- triclinic YPSe₂S₂ [P1̄, no. 2]: r2SCAN+rVV10 shifted to the HSE06 gap long-wavelength refractive index 2.41, ion-clamped dielectric constant 5.79, optical constant n at 589 nm 2.56, long-wavelength refractive-index anisotropy 0.201, birefringence (λ = 589 nm) 0.230, E_onset (direct absorption, α = 1/μm) 2.45 eV
- ScMoB3 [Cmcm]: r²SCAN density of states at the Fermi energy 0.18 per eV per atom